First-principles data

When the B-Mg pair (B$_\text{C}$–Mg$_\text{C}$) in cubic diamond (C) (charge +1, spin 1, about C3v symmetry, nucleus: C with 3 C at 1.48 to 1.50 Å and 1 Mg at 1.92 Å, with the most spin, mean of 3 alike) is calculated with PBEsol on HSE06 geometries, the ¹³C isotropic hyperfine parameter a$_{iso}$ is 23.8 MHz, the anisotropic ¹³C HFC A$_{aniso}$ (A∥ = A$_{iso}$ + 2A_aniso) is 21.2 MHz and the spin-up minus spin-down electron count in the atom's Voronoi cell is 0.354 electrons.

When the B-B pair (B$_\text{C}$–B$_\text{Si}$) in zinc blende CSi (3C polytype, charge -1, spin 1/2, about C3v symmetry, nucleus: C with 4 Si at 1.88 to 1.90 Å, 6.09 Å from the atom with the most spin, mean of 3 alike) is calculated with PBEsol on HSE06 geometries, the ¹³C isotropic hyperfine parameter a$_{iso}$ is 6.56 MHz, the anisotropic ¹³C HFC A$_{aniso}$ (A∥ = A$_{iso}$ + 2A_aniso) is 1.35 MHz and the spin-up minus spin-down electron count in the atom's Voronoi cell is 0.013 electrons.